Computed values

crystal; system; theory; remark; result
Si(100)-(2×1) surface with every surface dimer terminated by one H per atom; "etch step (*O)2(*SiH)SiH + H2O2(g) → (*O)2SiH(OH) + *SiH(OH) (H2O2 breaking the Si-Si dimer bond; O inserted in two of its back bonds), surface area of 1.18 nm² per cell"; HSE06-D3(BJ)//r2SCAN+rVV10; "r2SCAN+rVV10 missed its lab check on barriers; a lower path may exist; its electronic state is in doubt"; "activation barrier (from the adsorbed state) 1.68 eV; transition-state energy (relative to the separated reactants) 1.41 eV; reverse barrier 7.26 eV; overall barrier (largest rise from any state to a later one) 1.68 eV"
dissociative electron attachment to gas-phase VH3 yielding VH2⁻ + H; -; ωB97M-V//ωB97X-D3(BJ); not checked against measurements; thermochemical threshold energy at 0 K 1.50 eV
a-InGaZnO4 (low density, 4.75 g/cc); O atom (bonded to 2 Ga and 1 Zn at 1.81 to 2.07 Å), quenched, defect-free, sample ID 4; HSE06 on r2SCAN geometries; "such values missed their lab check; a learned potential made the glass"; quadrupole coupling C_Q of ¹⁷O 4.33 MHz
monoclinic hafnium dioxide; Hf_i, charge 0, atom: Hf with 6 O at 2.11 to 2.73 Å and 3 Hf at 2.58 to 2.85 Å, part of the defect; HSE06 ΔSCF on r2SCAN geometries; "such values missed their lab check, which had only other elements; the frozen core may make Hf's shifts 10 to 20% too large"; core-level Hf 4f binding-energy shift (relative to the perfect crystal) -3.47 eV
*CHCHCHCCH → *CHCCHCHC + *H over Cu(111); -; optB88-vdW//rev-vdW-DF2; not checked against measurements; reaction energy (each species adsorbed separately) 0.51 eV
amorphous In-Ga-Zn-O (In:Ga:Zn = 4:2:3); "O atom (bonded to 2 In and 1 Ga; 3.76 Å from the defect) at an O vacancy holding one H (charge -1; as H on metal; the missing O was bonded to 1 In, 1 Ga and 1 Zn; nearest metals Zn at 1.8 Å, In at 1.8 Å, In at 2.8 Å, In at 2.9 Å and Ga at 3.1 Å)"; r2SCAN meta-GGA; "such values missed their lab check; a learned potential made the glass; metals trap two of the electrons, and in HSE06 such forms are almost never as stable as charge +1"; "quadrupole coupling C_Q of ¹⁷O 6.13 MHz; field-gradient asymmetry η 0.45"
densified vitreous SiO2; one H2 molecule, at the bottleneck of one simulation cell, within a ring of 8 Si and 8 O, centered 1.92 Å from the nearest atom of the unperturbed glass, shortest contact H···O 2.18 Å; r2SCAN+rVV10; the glass is a bond-switching model; "length of the hop over the barrier 2.7 Å; largest net move of an atom of the glass in the hop over the barrier 0.4 Å; barrier of that single hop from its shallower side (at coarser settings) 0.08 eV; barrier of that single hop from its deeper side (at coarser settings) 0.36 eV"
initially bare bixbyite In2O3(111), after adsorbing 1.7 HBr per nm²; 1.78 nm² cell; r2SCAN+rVV10; -; "mean Bader charge (added Br bonded to 2 In) -0.63 e; mean Br-In bond length (added Br bonded to 2 In) 2.859 Å"